rev-vdW-DF2 predicts that Al(CH3CH(CH2)CH3)3Br adsorbed on Al-terminated D023-ZrAl3(110) has a shortest Br–Al bond length between adsorbate and surface of 2.50 Å, a d(Al–Br) in the adsorbate of 2.61 Å, a max. Al-C bond length (adsorbate) of 2.05 Å and a longest C-C bond length in the adsorbate of 1.55 Å.